DFT results

Compound & System & Method & Remark & Average length of the bonds undergoing the stretching vibration [angstrom] \\
\hline
adsorbate-free Ru(0001) & band of the Si-H stretch of SiH bonded to three Ru (one mode per cell) at the reacting site before the step SiH3* → SiH2* + H* (earlier: SiH4 dissociates at its bond to H), 1.0 nm² supercell & rev-vdW-DF2 & other bonds also changed, which the equation doesn't show & 1.494 \\